DFT results

Task: estimate the PBEsol on rescaled r²SCAN geometries result for a freestanding 2.45-nm-thick (0001)-oriented thin film of Ta2N (P-3m1) (15 atomic layers, Ta termination top and bottom, bulk-truncated d_12(Ta–N) = 1.26 Å) (remark: this method missed its lab check on elements' work functions).
Answer: work function 5.00 eV

Task: estimate the RPBE on rescaled r²SCAN geometries result for a freestanding 0.81-nm-thick (112)-oriented thin film of Pt2Si (I4/mmm) (4-layer slab) (remark: this method missed its lab check on elements' work functions).
Answer: work function 5.07 eV

Task: estimate the RPBE on rescaled r²SCAN geometries result for a free-standing 0.8 nm thick (100) film of CuAl2 (I4/mcm) (8 atomic layers, both faces Al-terminated and cut 1.09 Å above the next Al layer, with 3.5 Cl atoms/nm² adsorbed in an ordered layer on the top face) (remark: this method missed its lab check on elements' work functions).
Answer: work function (mean of the top and bottom faces) 4.85 eV

Q: What does RPBE on rescaled r²SCAN geometries give for a freestanding 1.17-nm-thick (110)-oriented thin film of Nb (Im-3m) (5 layers of atoms, upper face decorated with ordered nitrogen adatoms at an areal density of 6.4 nm⁻²) (remark: this method missed its lab check on elements' work functions)?
A: The work function (mean of the top and bottom faces) is 4.39 eV.

Task: estimate the PBEsol on rescaled r²SCAN geometries result for a freestanding 2.95-nm-thick (001)-oriented thin film of NbAs (I41md) (20 atomic layers thick, inequivalent surfaces, Nb-terminated top covered by an ordered nitrogen overlayer at 8.3 atoms nm⁻²) (remark: this method missed its lab check on elements' work functions).
Answer: work function (mean of the top and bottom faces) 5.86 eV

Task: estimate the rev-vdW-DF2 result for an adlayer of PtCp on Pt(111) (in-plane cell area 1.69 nm²).
Answer: work function (3.5 per nm²) 4.15 eV, mean Bader charge per adsorbate (3.5 per nm²) 0.08 e, work function (4.1 per nm²) 4.06 eV, mean Bader charge per adsorbate (4.1 per nm²) 0.06 e, work function (4.7 per nm²) 4.36 eV and mean Bader charge per adsorbate (4.7 per nm²) 0.03 e

Task: estimate the rev-vdW-DF2//r²SCAN+rVV10 result for Rh(111) slab, initially bare, with F surface coverage of 5.4 atoms per square nanometre (surface area of 0.75 nm² per cell) (remark: r2SCAN+rVV10 missed its lab check on level shifts; r2SCAN+rVV10's magnetism here may be an artefact).
Answer: work function 6.38 eV and change in work function from the unmodified surface 0.93 eV

Task: estimate the rev-vdW-DF2//r²SCAN+rVV10 result for Au(100) slab, initially bare, with H surface coverage of 11.9 atoms per square nanometre (surface area of 1.34 nm² per cell) (remark: r2SCAN+rVV10 missed its lab check on level shifts).
Answer: work function 5.35 eV and change in work function from the unmodified surface 0.04 eV